Relaxed structures from a DFT study of an O vacancy near the interface of HfO2 on Ge(001)

They can include metastable forms and reference structures, such as a clean host or a free molecule. Learned potentials proposed many of the starting structures, and made any amorphous part.

A periodic cell (Ge88H4Hf37O85, charge -2), relaxed in HSE06:
214
Lattice="11.3521 0 0 0 11.3521 0 -0.0988 -0.4446 27.7928" pbc="T T T"
Ge 11.008 3.39 0.142
Ge 2.751 0.093 0.429
Ge 11.013 8.909 0.438
Ge 8.231 5.513 0.547
Ge 5.895 7.976 0.495
Ge 8.77 0.196 0.712
Ge 5.109 3.321 0.726
Ge 3.231 5.034 0.779
Ge 9.839 7.069 1.681
Ge 7.099 9.889 1.685
Ge 4.192 1.403 1.91
Ge 10.239 1.77 1.899
Ge 1.294 4 1.878
Ge 1.318 10.036 1.872
Ge 4.206 6.955 1.963
Ge 6.959 4.159 2.084
Ge 11.338 5.655 3.143
Ge 2.749 8.508 3.22
Ge 8.485 8.493 3.221
Ge 5.661 11.274 3.192
Ge 8.524 2.775 3.345
Ge 11.306 0.052 3.359
Ge 2.755 2.726 3.392
Ge 5.646 5.671 3.477
Ge 7.072 1.322 4.686
Ge 9.899 4.309 4.687
Ge 1.343 7.061 4.653
Ge 4.213 9.904 4.663
Ge 9.895 9.902 4.701
Ge 1.387 1.357 4.848
Ge 4.193 4.176 4.771
Ge 7.096 7.13 4.764
Ge 8.47 -0.06 6.132
Ge 5.661 2.752 6.122
Ge 11.297 2.85 6.147
Ge 2.767 5.647 6.102
Ge 5.626 8.511 6.139
Ge 11.313 8.468 6.109
Ge 2.834 -0.067 6.185
Ge 8.5 5.689 6.163
Ge 9.878 1.387 7.547
Ge 7.073 4.201 7.529
Ge 4.192 7.049 7.528
Ge 4.267 1.365 7.589
Ge 1.393 4.244 7.57
Ge 9.93 7.074 7.596
Ge 1.38 9.851 7.553
Ge 7.07 9.901 7.573
Ge 11.308 -0.067 8.942
Ge 5.614 5.61 8.926
Ge 5.674 -0.058 9.011
Ge 2.827 2.805 8.968
Ge 8.491 2.818 8.985
Ge -0.016 5.636 9.007
Ge 2.773 8.429 8.986
Ge 8.509 8.508 8.998
Ge 1.389 1.346 10.323
Ge 7.051 7.04 10.305
Ge 7.098 1.379 10.405
Ge 4.217 4.231 10.429
Ge 9.957 4.191 10.421
Ge 4.212 9.85 10.366
Ge 1.356 7.051 10.47
Ge 9.936 9.909 10.473
Ge 2.783 -0.068 11.741
Ge 8.517 5.696 11.714
Ge 5.614 8.395 11.745
Ge 0.019 2.695 11.815
Ge 5.655 2.772 11.803
Ge 8.563 0.046 11.874
Ge 2.729 5.586 11.878
Ge -0.011 8.485 11.957
Ge 7.268 4.109 13.08
Ge 7.039 9.918 13.058
Ge 4.143 1.375 13.165
Ge 4.193 6.984 13.233
Ge 1.316 4.145 13.312
Ge 9.881 7.015 13.324
Ge 1.472 9.934 13.336
Ge 10.033 1.351 13.419
Ge 5.902 5.638 14.292
Ge 5.487 -0.181 14.428
Ge 10.785 5.101 14.519
Ge 8.18 8.366 14.526
Ge 9.078 3.305 14.562
Ge 3.176 8.732 14.632
Ge 2.602 2.534 14.697
O 6.774 7.211 14.692
Ge 0.251 0.071 14.912
O 4.376 9.993 15.229
O 1.462 1.327 15.527
H 6.305 0.484 15.554
H 11.228 5.361 15.946
O 5.881 5.181 15.999
O 3.504 2.814 16.147
O 8.614 3.028 16.242
O 2.605 8.418 16.233
O 7.996 8.793 16.238
O 10.901 10.74 16.338
O 3.016 5.591 16.397
O 8.476 5.922 16.691
Hf 6.589 7.09 16.844
O 0.048 7.866 17.024
O 4.966 8.035 17.193
O 4.313 0.516 17.347
Hf 1.845 6.871 17.448
O 8.102 0.48 17.526
O 5.766 2.994 17.522
Hf 7.476 4.156 17.486
O 2.085 10.613 17.535
Hf 3.964 4.347 17.59
Hf 4.032 9.778 17.573
Hf 2.409 1.274 17.723
O 0.271 5.601 17.93
Hf 6.205 1.059 17.957
O 2.187 3.292 18.143
Hf 0.259 9.669 18.055
O 6.109 10.259 18.141
Hf 9.844 6.659 18.193
Hf 8.179 9.785 18.151
O 5.85 5.583 18.355
O 7.58 7.692 18.521
O 0.486 1.165 18.586
Hf 9.736 1.509 18.583
O 9.853 8.568 18.779
O 2.793 5.635 18.931
O 1.875 8.292 18.914
O 9.859 10.846 18.895
O 8.044 2.709 18.983
O 10.465 3.443 18.996
O 8.337 5.237 18.977
Hf 0.903 4.251 19.331
O 3.964 9.847 19.591
O 2.873 1.088 19.753
O 5.755 0.922 19.852
O 4.234 3.73 19.874
Hf 6.776 6.425 19.922
O 7.731 10.123 20.11
O 0.633 10.184 20.062
O 10.269 6.079 20.205
Hf 9.088 4.019 20.494
O 5.942 8.128 20.516
O 10.074 1.353 20.631
Hf 5.749 10.205 20.612
Hf 1.002 0.817 20.677
Hf 2.419 9.075 20.78
Hf 4.434 2.046 20.89
O 1.244 2.837 20.854
Hf 3.4 5.394 20.892
Hf 9.53 10.392 21.008
O 1.262 5.405 21.053
O 7.856 5.437 21.324
O 3.339 7.321 21.363
O 5.371 5.763 21.467
O 9.534 8.572 21.923
O 10.47 3.875 21.97
Hf 11.036 6.69 21.98
O 2.016 10.811 22.017
O 8.087 3.018 22.069
O 4.163 9.516 22.055
O 5.436 0.293 22.214
O 0.894 8.316 22.194
O 8.346 0.122 22.301
O 10.905 -0.134 22.38
O 5.351 3.132 22.445
Hf 5.17 7.741 22.418
O 3.225 1.726 22.453
O 3.052 4.358 22.581
Hf 1.041 3.799 22.694
Hf 6.766 4.494 22.726
O 6.747 9.218 22.695
Hf 9.713 1.835 22.799
Hf 3.659 -0.143 23.305
O 9.576 6.42 23.376
O 6.781 6.689 23.373
O 0.355 2.039 23.499
Hf 0.583 9.894 23.51
O 0.666 5.642 23.551
Hf 8.392 8.173 23.648
Hf 6.838 -0.185 23.745
Hf 3.927 3.159 23.982
O 4.617 7.45 24.333
O 2.404 9.949 24.396
O 8.985 0.911 24.548
O 9.545 3.298 24.526
O 10.307 9.088 24.468
O 7.391 4.488 24.645
O 5.014 10.378 24.599
O 6.491 1.654 24.701
O 1.948 3.626 24.765
O 4.918 4.7 24.784
O 3.206 1.359 24.858
O 7.926 9.822 24.893
Hf 9.377 5.32 25.078
O 0.157 -0.054 25.158
Hf 6.099 6.282 25.311
Hf 1.313 1.629 25.456
Hf 1.492 5.696 25.479
O 8.14 6.943 25.45
Hf 8.045 2.452 25.59
O 2.178 7.52 25.614
Hf 3.699 8.847 25.565
Hf 9.629 10.655 25.621
O 11.015 5.63 26.161
O 5.258 7.77 26.63
O 8.475 4.162 26.85
H 0.151 8.062 26.884
O 8.402 0.643 26.955
O 2.617 5.05 26.987
H 5.508 2.517 27.096
O 1.848 0.807 27.196
O 3.526 9.794 27.317
O 6.735 6.08 27.639
O 9.801 9.858 27.602

A periodic cell (Ge176H8Hf74O171), relaxed in HSE06:
429
Lattice="11.3521 11.3521 0 -11.3521 11.3521 0 -0.0988 -0.4446 27.7928" pbc="T T T"
Ge 0.304 2.426 0.129
Ge -0.309 20.145 0.435
Ge -5.462 7.929 0.503
Ge 5.818 7.952 0.516
Ge -0.26 8.744 0.457
Ge 0.331 13.791 0.527
Ge -3.232 5.466 0.594
Ge -8.72 11.323 0.623
Ge 2.633 11.386 0.616
Ge 8.768 11.37 0.65
Ge -3.263 16.87 0.585
Ge 3.215 4.901 0.68
Ge -2.562 11.228 0.725
Ge -6.282 14.553 0.651
Ge 5.112 14.594 0.718
Ge 3.322 16.349 0.678
Ge -1.51 6.966 1.673
Ge 7.073 9.807 1.682
Ge -1.576 18.39 1.677
Ge -4.268 9.747 1.755
Ge 1.355 3.91 1.889
Ge 4.149 6.848 1.911
Ge -7.18 12.684 1.921
Ge 4.182 12.711 1.937
Ge 1.45 15.45 1.943
Ge -1.207 1.497 1.977
Ge 1.273 9.892 1.991
Ge 4.216 18.243 1.959
Ge 1.259 21.225 1.992
Ge -1.277 12.709 2.102
Ge -4.481 15.424 2.065
Ge 6.891 15.467 2.143
Ge -0.039 5.534 3.137
Ge -0.093 16.963 3.146
Ge 8.442 8.428 3.243
Ge -5.702 11.21 3.199
Ge 5.656 11.211 3.196
Ge -2.853 8.362 3.253
Ge 2.761 8.387 3.257
Ge 8.498 14.071 3.343
Ge 2.754 19.746 3.263
Ge -8.601 13.992 3.437
Ge 2.762 14.023 3.446
Ge -2.885 14.088 3.354
Ge 5.577 5.587 3.466
Ge 11.293 11.284 3.468
Ge 5.598 16.963 3.527
Ge 0.002 11.242 3.55
Ge 1.337 6.947 4.644
Ge -1.456 4.213 4.701
Ge 7.043 7.046 4.749
Ge -7.137 9.827 4.67
Ge 4.219 9.822 4.663
Ge 9.836 9.816 4.74
Ge -4.292 12.595 4.695
Ge 7.066 12.607 4.682
Ge -1.464 15.576 4.697
Ge 1.337 18.313 4.656
Ge 4.165 4.111 4.799
Ge -4.268 7.044 4.795
Ge -1.497 9.774 4.77
Ge 4.172 15.478 4.823
Ge -9.973 12.64 4.888
Ge 1.405 12.668 4.919
Ge 2.75 5.58 6.135
Ge -0.035 8.358 6.128
Ge -5.698 14.049 6.128
Ge 5.663 14.044 6.128
Ge 2.734 16.925 6.139
Ge -2.877 16.978 6.148
Ge -0.056 19.742 6.098
Ge -0.058 2.788 6.178
Ge -2.848 5.607 6.175
Ge 5.616 8.447 6.159
Ge -5.724 8.456 6.156
Ge -8.509 11.216 6.197
Ge -2.896 11.229 6.156
Ge 2.864 11.213 6.207
Ge 8.443 11.242 6.159
Ge -0.068 14.147 6.183
Ge -4.291 4.148 7.533
Ge 4.17 7.006 7.544
Ge 1.381 9.786 7.549
Ge -4.295 15.509 7.529
Ge 4.177 18.352 7.517
Ge 1.367 21.141 7.533
Ge 1.369 4.202 7.598
Ge -1.437 7.007 7.613
Ge -4.299 9.853 7.591
Ge 7.045 9.852 7.588
Ge -7.093 12.667 7.592
Ge -1.487 12.681 7.557
Ge 4.279 12.663 7.602
Ge 9.861 12.692 7.554
Ge 1.366 15.546 7.603
Ge -1.448 18.373 7.577
Ge -0.046 -0.107 8.925
Ge -5.743 5.576 8.916
Ge 5.613 5.58 8.934
Ge -0.041 11.237 8.939
Ge -2.868 2.783 8.989
Ge 2.827 2.778 8.97
Ge -0.025 5.607 9.042
Ge 2.772 8.402 9.012
Ge -2.849 8.465 9.007
Ge 8.506 8.469 8.993
Ge -5.685 11.258 9.015
Ge 5.676 11.257 9.038
Ge -2.869 14.133 8.976
Ge 2.826 14.11 8.967
Ge -0.042 16.965 9.005
Ge 2.764 19.737 8.963
Ge 1.373 1.33 10.294
Ge -4.321 7.01 10.302
Ge 7.051 7.018 10.304
Ge -7.156 9.807 10.325
Ge 1.388 12.664 10.313
Ge -1.434 4.18 10.427
Ge 4.215 4.21 10.436
Ge 4.208 9.832 10.384
Ge -4.265 12.71 10.393
Ge 7.114 12.7 10.414
Ge -1.417 15.524 10.401
Ge 4.213 15.555 10.41
Ge 1.348 18.381 10.444
Ge 1.345 7.041 10.493
Ge -1.418 9.875 10.471
Ge 9.938 9.88 10.456
Ge -2.873 5.691 11.744
Ge -5.769 8.367 11.724
Ge 5.639 8.395 11.748
Ge -8.565 11.263 11.67
Ge -2.85 17.02 11.717
Ge 0.014 2.706 11.78
Ge 2.781 11.278 11.753
Ge -5.696 14.096 11.801
Ge 0.023 14.053 11.772
Ge 5.666 14.113 11.78
Ge 2.722 16.925 11.846
Ge 2.752 5.608 11.888
Ge -2.807 11.374 11.851
Ge 8.593 11.379 11.882
Ge 0.001 19.825 11.935
Ge -0.02 8.485 11.992
Ge -4.377 9.927 13.012
Ge -4.125 4.098 13.106
Ge 7.044 9.938 13.067
Ge -7.223 12.68 13.103
Ge 4.171 12.735 13.136
Ge -4.119 15.454 13.096
Ge -7.189 6.965 13.221
Ge 4.203 7.035 13.248
Ge 1.307 4.162 13.26
Ge -9.867 9.958 13.269
Ge -1.353 12.751 13.34
Ge 1.318 15.502 13.278
Ge -1.448 18.352 13.288
Ge -1.288 1.38 13.405
Ge -1.527 7.048 13.353
Ge 1.466 9.956 13.357
Ge -5.517 5.604 14.338
Ge -5.462 17.015 14.305
Ge -5.903 11.157 14.431
Ge 5.529 11.235 14.443
Ge -2.276 3.328 14.542
Ge -0.563 5.124 14.487
Ge -3.318 8.388 14.527
Ge 8.226 8.371 14.481
Ge -0.56 16.448 14.501
Ge 2.66 2.584 14.588
Ge -8.212 8.737 14.591
Ge 3.251 8.837 14.637
Ge -2.291 14.67 14.551
O -4.659 7.171 14.691
O 6.862 7.183 14.703
Ge 2.652 13.929 14.66
Ge 0.259 11.571 14.815
Ge -10.981 11.504 14.858
O -7.002 9.967 15.252
O 4.4 10.108 15.252
H -5.094 11.855 15.533
H 6.329 11.948 15.544
O -9.754 12.736 15.541
O 1.501 12.752 15.468
O -7.546 14.494 15.729
H -0.113 5.402 15.916
H -0.085 16.713 15.914
O -5.442 16.576 16.023
O -5.53 5.225 16.07
O 3.541 14.152 16.138
O -2.736 3.097 16.224
O 2.766 8.428 16.218
O 8.129 8.802 16.208
O -3.788 8.926 16.153
O -2.74 14.374 16.226
O 2.504 19.735 16.153
O 3.133 5.729 16.297
O -0.496 11.028 16.264
O 3.015 16.9 16.35
O -0.315 22.13 16.258
O -2.93 6.04 16.676
O -2.788 17.253 16.705
Hf 6.736 7.086 16.846
Hf -4.819 7.16 16.878
O -0.03 19.198 17.025
O 5.24 8.214 17.15
O -6.532 7.95 17.326
Hf 4.062 4.378 17.352
O 0.451 8.077 17.445
O 2.14 10.655 17.415
O -7.097 12.006 17.378
Hf 1.904 18.187 17.416
Hf -3.82 4.263 17.484
Hf 2.123 6.974 17.517
O -9.233 10.577 17.509
O 8.141 11.895 17.482
O 4.381 11.967 17.535
O -5.566 14.388 17.492
O 5.801 14.435 17.54
Hf -3.838 15.517 17.487
O -1.657 8.879 17.583
Hf -7.293 9.771 17.568
O -3.272 11.887 17.589
Hf 3.989 15.684 17.561
Hf 2.489 12.628 17.676
O 2.263 3.257 17.846
Hf 4.101 9.761 17.763
Hf -8.99 12.561 17.803
O 0.32 5.719 17.883
Hf 0.184 10.005 17.95
O -5.33 10.346 17.884
O 0.339 16.924 17.906
Hf -1.413 6.928 18.005
Hf 8.077 9.862 18.028
Hf -5.205 12.475 18.034
Hf 0.353 20.972 17.951
Hf -3.298 9.87 18.097
O 6.207 10.407 18.123
Hf 6.29 12.553 18.11
O 2.192 14.625 18.148
Hf -1.414 17.952 18.243
O -5.38 5.622 18.439
O -5.406 17.022 18.361
Hf -1.571 1.448 18.463
O 7.833 7.736 18.53
O 0.475 1.149 18.625
O -3.743 7.785 18.552
O 9.938 10.642 18.616
O 0.428 12.366 18.575
Hf -1.685 12.849 18.624
O -0.881 3.415 18.805
O 2.88 5.506 18.836
O 2.901 8.309 18.817
O 8.004 14.028 18.901
O -0.902 14.734 18.916
O 2.885 16.991 18.891
O 1.949 19.651 18.865
Hf 0.961 4.226 19.048
O -2.81 5.275 18.996
O -3.382 14.083 18.97
O -2.972 16.586 18.998
O -1.533 10.79 19.131
Hf 0.874 15.556 19.327
O -0.976 19.637 19.285
O -7.374 9.864 19.62
O 1.017 10.072 19.83
O 4.285 10.107 19.809
O -8.546 12.408 19.826
O 2.866 12.449 19.771
O -1.129 7.118 19.944
O -5.701 12.236 19.924
O 4.247 15.008 19.921
Hf -4.456 6.477 19.963
O 5.944 12.33 20.045
O -7.116 14.995 19.961
Hf -4.474 17.828 19.955
O 0.667 21.598 20.026
O 8.002 10.065 20.109
O -3.821 10.25 20.076
O -0.973 17.124 20.193
Hf -2.305 3.841 20.391
O -1.431 1.432 20.488
Hf -2.259 15.322 20.49
O 1.164 2.945 20.648
O -5.386 8.142 20.603
O 6.089 8.188 20.603
Hf 1.007 12.051 20.594
Hf -1.419 21.022 20.641
Hf 2.698 9.116 20.714
O -1.604 12.902 20.67
Hf 1.016 0.904 20.78
Hf 3.434 5.365 20.812
O 1.266 5.519 20.84
Hf -8.943 9.06 20.754
Hf -5.72 10.231 20.791
O 1.115 14.08 20.842
Hf 6.073 10.281 20.932
Hf 4.406 13.321 20.935
Hf 3.46 16.719 20.852
Hf -6.982 13.377 21.021
O 1.349 16.635 21.034
Hf -2.176 10.698 21.164
O -3.54 5.244 21.279
O 3.399 7.291 21.333
O 5.406 5.734 21.417
O -3.449 16.801 21.355
O 3.303 18.657 21.351
O -0.869 4.588 21.539
O -5.965 5.765 21.505
Hf -0.367 6.748 21.682
O -1.963 19.528 21.902
O -1.975 8.926 21.973
O 2.025 10.825 21.993
O -0.892 15.295 22.049
Hf -0.433 17.87 22.011
O -3.12 2.954 22.15
O 0.902 8.283 22.073
O -7.289 9.501 22.107
O -9.493 10.808 22.113
O -3.34 14.441 22.113
O 0.725 19.625 22.056
O 4.17 9.479 22.201
O 10.574 10.86 22.238
O -0.418 11.269 22.164
Hf 0.914 3.958 22.407
Hf -6.253 7.708 22.429
Hf 5.138 7.706 22.425
O 7.767 11.437 22.37
O -6.083 11.699 22.367
O 5.252 11.667 22.417
Hf 9.277 12.6 22.417
O -8.437 13.106 22.403
O 2.886 4.475 22.544
O 3.145 13.155 22.541
O 5.401 14.404 22.492
O -3.182 11.709 22.557
O -6.12 14.493 22.608
Hf 1.114 15.131 22.633
O 3.133 15.744 22.611
O 0.016 2.039 22.832
Hf -4.59 4.458 22.79
O 6.671 9.201 22.836
O -4.708 9.303 22.751
Hf -4.618 15.871 22.754
Hf -1.738 13.359 22.894
O -1.836 6.639 23.11
Hf 0.536 9.823 23.306
O -4.551 6.713 23.364
O 6.722 6.681 23.392
Hf 3.504 11.205 23.387
Hf -7.851 11.289 23.465
O 0.292 13.439 23.53
O 0.729 16.998 23.508
O -1.802 17.683 23.527
Hf 0.548 21.132 23.465
O 0.372 5.589 23.641
Hf -3.001 8.292 23.602
Hf 8.34 8.106 23.722
Hf -4.715 11.157 23.947
Hf 6.569 11.103 24.017
Hf 3.925 14.508 23.991
Hf -7.629 14.556 24.026
O 4.55 7.462 24.345
O 2.324 9.729 24.276
O -6.727 7.419 24.381
O -1.029 9.046 24.423
O -9.007 9.817 24.394
O 1.59 3.437 24.523
O -1.968 14.728 24.523
O -1.061 20.361 24.48
O -3.504 4.373 24.559
O 9.403 12.474 24.553
O 5.266 16.004 24.633
O -6.442 10.328 24.703
O -1.938 12.297 24.706
O 1.95 14.986 24.7
O -4.138 15.978 24.72
Hf 0.16 2.013 24.834
Hf -1.688 5.53 24.778
O 4.842 10.386 24.777
O -7.768 12.765 24.827
O 4.642 4.75 24.931
O -3.385 9.91 24.926
O 7.972 9.909 24.911
O 6.709 12.953 24.878
O 0.189 -0.04 24.965
O -1.213 3.441 25.027
O 3.103 12.69 24.952
O -4.539 12.875 25.019
O 0.33 11.162 25.096
Hf -2.132 16.681 25.217
Hf 5.955 6.255 25.323
Hf -5.175 6.36 25.299
Hf 1.114 13.021 25.312
O -3.111 6.936 25.377
Hf 1.424 5.631 25.471
Hf 1.418 16.999 25.458
O -3.31 18.371 25.52
Hf -7.723 8.803 25.612
Hf 3.567 8.795 25.591
Hf -1.57 10.564 25.622
Hf 9.696 10.617 25.609
Hf 8.261 13.936 25.605
O 2.15 18.79 25.674
O 2.159 7.38 25.757
Hf -2.972 13.598 25.871
O -0.355 5.846 26.21
O -0.387 16.975 26.162
O -6.062 7.807 26.649
O 5.151 7.793 26.681
O -0.295 13.727 26.686
O 2.437 4.687 26.893
O 8.533 11.868 26.925
O 2.686 16.262 26.873
H 0.275 19.297 26.931
H 0.38 7.985 26.962
H -5.883 13.722 27.043
O -2.817 15.437 27.011
O -2.775 11.828 27.079
H 5.483 13.791 27.092
O -2.967 3.796 27.192
O 3.231 9.892 27.24
O -8.018 9.797 27.318
O -4.616 6.049 27.577
O -1.471 9.672 27.609
O 9.866 9.738 27.563
O -9.919 12.02 27.625
O 1.508 12.227 27.604
O -4.72 17.395 27.64
